Simulation summary

Q: What does optB88-vdW//rev-vdW-DF2 give for the reaction CH3C(CH2)CH2* → CH3C(CH)CH2* + H* on W(110) (remark: the same calculation in rev-vdW-DF2 missed its lab check)?
A: The ETS − EIS, with the adsorbed reactant as initial state is 0.42 eV.

Q: What does r²SCAN+rVV10//rev-vdW-DF2 give for CH₂CHC(ads) → CHCHC(ads) + H(ads) on ε-TaN(101̄1) (N termination) (remark: the same calculation in rev-vdW-DF2 missed its lab check)?
A: The ETS − EIS, with the adsorbed reactant as initial state is 1.32 eV.